DFT results

Calculations on La$_3$GaTe$_2$ [Fddd] with r²SCAN+rVV10 yield a net magnetic moment μ of 0.00 μB per atom.
With DFT (r2SCAN), we obtain for Pt$_4$Cu$_5$ [I4/mmm] a mean atomic volume of 13.2 Å3/atom.
Calculations on Sc$_4$CO$_3$ [C2/m] with DFT (r2SCAN) yield a mean atomic volume of 11.4 Å3/atom.
With DFT (r2SCAN), we obtain for Mg$_{11}$As$_4$Se$_5$ [C2/m] a net magnetic moment μ of 0.00 μB per atom.